First-principles data

r2SCAN on HSE06 geometries gives the yttrium–chlorine complex (Y_Zr–Cl_O) in baddeleyite (zirconium dioxide) (charge +1, spin 1/2, on the O site with 3 Zr at a mean 2.09 Å, about C1 symmetry, nucleus: O with 3 Zr at 2.04 to 2.18 Å, 2.65 Å from the atom with the most spin) (remark: this charge is never the stable one) a ¹⁷O quadrupole coupling constant of -1.02 MHz and an atomic spin population (Voronoi partitioning) of 0.062 electrons.
r2SCAN on HSE06 geometries predicts that the tungsten–strontium complex (W_Hf–Sr_Hf) in baddeleyite-type hafnia (charge -1, spin 1/2, about C1 symmetry, nucleus: O with 1 W at 1.91 Å, 1 Hf at 2.07 Å and 1 Sr at 2.46 Å, 1.91 Å from the atom with the most spin) (remark: the sign means little, as η is near 1) has a ¹⁷O quadrupole coupling constant of -3.06 MHz.
DD-PBE0 on HSE06 geometries gives Cl on O's site next to Ga on Al's site in alpha-Al2O3 in R-3c (charge 0, spin 1/2, about C1 symmetry, nucleus: O with 3 Al at 1.81 to 1.90 Å and 1 Ga at 2.03 Å, 2.03 Å from the atom with the most spin) (remark: this charge is never the stable one; the sign means little, as η is near 1) a ¹⁷O quadrupole coupling constant of -1.50 MHz.